compound; symmetry; functional; net magnetic moment μ [Bohr magnetons per atom]
tetragonal CsAuI3 perovskite; I4/mmm, No. 139; r2SCAN+rVV10; 0.00
MoTe2O7; Pmn2_1, No. 31; r2SCAN+rVV10; 0.00
Rb3AsSe4; R3c, No. 161; DFT-PBEsol; 0.00
CsAuO; I4/mmm; DFT-r2SCAN; 0.00